Calculated properties

Calculations on Ag4PdF7 (P1) with r2SCAN shifted to the HSE06 gap yield a refractive index n for 589 nm light polarised at 37° to the c axis of 2.04, a refractive index at 589 nm for light polarized at 47° to b of 1.38 and a real part of the refractive index at 589 nm with the electric field 36° off the a axis of 1.67.
Calculations on C10H16Ga2 (P21/c) with r2SCAN+rVV10 shifted to the HSE06 gap yield a refractive index n for 589 nm light polarised at 4° to the c axis of 1.75, a refractive index nb at 589 nm of 1.83 and a principal refractive index at 589 nm (axis close to the bc-plane normal) of 1.90.
Calculations on trigonal BiInS₂ (P3m1) with r2SCAN+rVV10 shifted to the HSE06 gap yield a refractive index perpendicular to the c axis at 589 nm of 4.27 and a refractive index nc at 589 nm of 4.11.
With r2SCAN+rVV10 shifted to the HSE06 gap, we obtain for monoclinic C₁₁H₁₄ClN₃O (P2₁) a refractive index nc at 589 nm of 1.68, a refractive index nb at 589 nm of 1.82 and a refractive index n at 589 nm for polarisation normal to (100) of 1.98.